| formula | system | functional | remark | binding energy of the W 4f7/2 photoemission line (zero at the Fermi level, calibrated using one measured line) [eV] | W 4f7/2 binding energy shift relative to the substrate peak [eV] | initial-state component of the W 4f7/2 binding energy shift with respect to the substrate line [eV] | final-state term of ΔEB(W 4f7/2) relative to the substrate peak [eV] |
|---|---|---|---|---|---|---|---|
| bare W(110) | surface W atom (bonded to 2 H and 10 W; level with the adsorbate-free surface's top heavy atom) beside reacted PH3 (split into HP (on W) and 2 × H (on W)), coverage 0.88 per nm² | r2SCAN ΔSCF on r2SCAN+rVV10 geometries | its lab check passed, but had no case like this; other products may be lower | 31.29 | -0.10 | 0.03 | -0.13 |